DFT results

| Compound | Space group | Case | Method | Remark | Result |
|---|---|---|---|---|---|
| Pt3Nb2S8Se2 | P-3m1, No. 164 | neutral sulfur on the niobium site (S_Nb), 45-atom supercell, referenced to the pure elements | rVV10 | - | E_f 3.77 eV |
| Ni13V2 | P-1, No. 2 | - | HSE06 | - | D(E) averaged from about 0.4 eV below to about 0.4 eV above E_F 0.720 states/eV per atom |
| Zn10AuPt4 | C2/m, No. 12 | neutral gold on the platinum site (Au_Pt) (site 2 of 2), 45-atom supercell, referenced to the pure elements | r²SCAN+SOC | doubtful: it includes the strain energy of another functional's geometry | E_f 0.62 eV |
| ZnAuYLa(110) slab | P4mm, No. 99 | 10.2 Å thick film | HSE06 | - | work function 3.18 eV |
| MgHg3Te4 | R3m | (11-20) surface, 4.6 Å film | PBEsol | - | ionization energy 5.20 eV |
| Cr2FeSe4(110) slab | C2/m, No. 12 | 17.0 Å thick film | PBEsol | - | work function 4.80 eV |
| ordered Hf0.5Zr0.5As0.5P0.5 | P-6m2, No. 187 | chlorine at the phosphorus position (Cl_P), site fraction 1/8 | HSE06 | - | D(E) averaged from about 0.4 eV below to about 0.4 eV above E_F 0.262 states/eV per atom |
| Pt2Ge | P31m, No. 157 | tungsten at the platinum position (W_Pt) (11-fold site), site fraction 1/18 | BEEF-vdW | doubtful: it includes the strain energy of another functional's geometry | substitutional energy 2.23 eV |
| V2Al3 | P4132 | - | WC | - | D(E) averaged from about 0.4 eV below to about 0.4 eV above E_F 0.946 states/eV per atom |
| Fe3PtNi2 | - | (110) film, about 7 Å thick (on the ordered crystal's own axes), with W for the outermost Fe | r2SCAN | - | theoretical band gap 0.00 eV |
| LiCu3AgZn4 | Imm2 | - | r²SCAN+SOC | - | D(E) averaged from about 0.4 eV below to about 0.4 eV above E_F 0.256 states/eV per atom; LiAg4Zn4–LiCu4Zn4 mixing energy (I4/mmm endmembers as reference) 19.84 meV per atom |
| Ag4YMg6 | P-6m2, No. 187 | gold at the magnesium position (Au_Mg) (4-fold site), site fraction 1/18 | HSEsol | - | D(E) averaged from about 0.4 eV below to about 0.4 eV above E_F 0.353 states/eV per atom |
| CoIrSi4 | P4/mmm | Pt substituting for Ir, 1 in 4 | PBEsol | - | D(E) averaged from about 0.4 eV below to about 0.4 eV above E_F 0.300 states/eV per atom |
| epsilon-Ni3N | - | neutral nitrogen vacancy defect (v_N), 24-atom cell, N-rich growth conditions | PET-OMat-S (machine-learned potential) | - | E_f 0.32 eV |
| ordered Cd0.5Zn0.5S(110) slab | I-42d, No. 122 | 6.0 Å thick film | HSE12s | - | theoretical band gap 3.16 eV |
| Ni(0001) slab | R-3m, No. 166 | 12.0 Å thick film | HISS | doubtful: the cells may be in different spin or electronic states, so their differences needn't come from the stated change | D(E) averaged from about 0.2 eV below to about 0.2 eV above E_F 0.211 states/eV per atom; electron spin polarization in an energy window around E_F 4.33 %; largest local spin magnetic moment μ_spin 1.006 Bohr magnetons |
| ordered Mg0.25Zn0.75S0.5Te0.5 | P3m1, No. 156 | - | DD-RSH-CAM | - | theoretical largest energy gap near the Fermi level 1.499 eV; theoretical E_LUMO − E_HOMO 1.499 eV |
| A15 Mo3Al | Pm-3n | Bi substituting for Al, 1 in 8 | r²SCAN+SOC | - | D(E) averaged from about 0.4 eV below to about 0.4 eV above E_F 0.465 states/eV per atom |
| Hg3Cd3S5Te | P3m1, No. 156 | aluminum at the mercury position (Al_Hg) (site 3 of 3), site fraction 1/9 | r2SCAN | doubtful | net spin magnetization integrated over the cell 0.333 Bohr magnetons; largest local spin magnetic moment μ_spin 0.028 Bohr magnetons |
| RhAgRb2Cl6(110) slab | Fm-3m, No. 225 | 7.0 Å thick film | HSE12s | - | electron affinity χ 4.79 eV |
| CrNbCN | R3m | - | r2SCAN | - | longitudinal sound speed in the polycrystalline material 8.385 km/s; transverse elastic wave velocity in the polycrystal 4.892 km/s; Debye characteristic temperature from elastic data 748.2 K |
| Rb2SrCdAs2 | P-4m2 | Li substituting for Cd, 1 in 4 | HSE06 | - | theoretical largest energy gap near the Fermi level 0.934 eV; theoretical E_LUMO − E_HOMO 0.000 eV; net spin magnetization integrated over the cell 1 Bohr magnetons; largest local spin magnetic moment μ_spin 0.101 Bohr magnetons |
| ordered Cd0.8Zn0.2S0.2Te0.8 | R3m, No. 160 | - | PBEsol | - | theoretical direct gap E_g,dir 0.299 eV |
| ZrPbO3 | Imma, No. 74 | gold at the lead position (Au_Pb), site fraction 1/8 | r2SCAN | - | length of lattice vector a 5.849 Å; b lattice parameter 8.183 Å; length of lattice vector c 5.870 Å; average distance from the impurity site to the 5 nearest atoms 2.679 Å; change in cell volume per atom -0.736 % |
| AgNiPt4(101) slab | P4/mmm, No. 123 | 8.0 Å thick film | PBEsol | - | D(E) averaged from about 0.2 eV below to about 0.2 eV above E_F 1.456 states/eV per atom; electron spin polarization in an energy window around E_F -28.83 %; largest local spin magnetic moment μ_spin 0.851 Bohr magnetons |
| LaY2ScIn4 | R-3m | (11-20) surface, 13.1 Å film | r2SCAN | - | work function 3.49 eV |
| TiNb2Mo3 | Cmm2 | - | LDA | - | D(E) averaged from about 0.2 eV below to about 0.2 eV above E_F 1.015 states/eV per atom |
| ordered PbSn2S0.5Se2.5 | P1, No. 1 | bismuth at the selenium position (Bi_Se) (site 3 of 5), site fraction 1/10 | AM05 | doubtful: it includes the strain energy of another functional's geometry | substitutional energy 1.67 eV |
| Bi2Fe(101) slab | I4/mcm, No. 140 | 10.9 Å thick film | HSE06 | - | theoretical band gap 0.00 eV |
| PbCs2Cl2Br2(100) slab | I4/mmm, No. 139 | 11.2 Å thick film | HISS | - | electron affinity χ 1.99 eV |
| BiSr2SbO4BrCl | Pm, No. 6 | - | HSE06 | - | theoretical band gap 4.53 eV |
| Pd2BaGeAs | I4/mmm, No. 139 | - | r2SCAN | - | D(E) averaged from about 0.4 eV below to about 0.4 eV above E_F 0.413 states/eV per atom |